First-principles data

crystal	space group	functional	f-electron excitation energy to the unoccupied bands in the Hubbard-I approximation [eV]
Eu<sub>2</sub>MoO<sub>6</sub>	C2/c, no. 15	DFT-PBEsol	7.9
U(HPO3)2	P-3m1	DFT-PBEsol	5.5